{"formula": "Mo2GaB2", "sg": "No. 59", "xc": "r2SCAN, quasi-harmonic to first order", "c-axis CTE at 300 K (r2SCAN) [10⁻⁶/K]": 10.7}
{"formula": "YCo2Si2", "sg": "I4/mmm", "xc": "r2SCAN, quasi-harmonic to first order", "c-axis CTE at 300 K (r2SCAN) [10⁻⁶/K]": 4.9}
{"formula": "LaRuOsSi2", "sg": "I-4m2", "xc": "r2SCAN, quasi-harmonic to first order", "c-axis CTE at 300 K (r2SCAN) [10⁻⁶/K]": 12.0}